- Ta2OsB2 (P4/mnc, tetragonal): DFT-r2SCAN spectral reflectance R(λ) at 450 nm 47 %, spectral reflectance R(λ) at 550 nm 51 %, spectral reflectance R(λ) at 633 nm 50 %, spectral reflectance R(λ) at 650 nm 51 %
- Sr2Pd3InAs4 (P-4m2): DFT-r2SCAN spectral reflectance R(λ) at 450 nm 36 %, spectral reflectance R(λ) at 550 nm 39 %, spectral reflectance R(λ) at 633 nm 43 %, spectral reflectance R(λ) at 650 nm 44 %